Within r2SCAN+D4, N2IO6Br in C2 is found to have a V/N of 18.8 A^3/atom.